{"formula": "m-HfO2", "case": "Y_Hf–Va_O pair, on the O site with 3 Hf neighbours at a mean 2.08 Å, net spin 1 μB at charge 0 and 0 μB at charge -1", "xc": "DD-r2SCAN", "remark": "such barriers missed their lab check, and real ones can be far lower", "electron capture barrier Eb (classical, CCD, initial charge state q = 0) [eV]": 0.11, "activation barrier for capture of an electron at charge 0, Marcus model [eV]": 0.09}